{"formula": "single Hf atom on free-standing graphene with a C monovacancy whose 3 edge atoms are substituted by N", "case": "at the saddle point for penetration through the sheet", "xc": "r2SCAN+rVV10", "remark": "the spin state depends on the k-mesh", "site-projected moment of Hf (Hirshfeld scheme) [Bohr magnetons]": 0.71, "N↑ − N↓ [Bohr magnetons]": 0.98}